formula & system & theory & remark & ²⁵Mg nuclear quadrupole coupling constant [MHz] & N↑ − N↓ in the atom's Voronoi cell [electrons] \\
\hline
MgO (magnesia) & complex of hydrogen at an interstitial site and fluorine at the oxygen position, charge +1, spin 1/2, about C3v symmetry, nucleus: Mg with 1 H at 2.00 Å and 6 O at 2.08 to 2.16 Å, 2.0 Å from the atom with the most spin & PBEsol on HSE06 geometries & this charge is never the stable one & 0.42 & -0.004 \\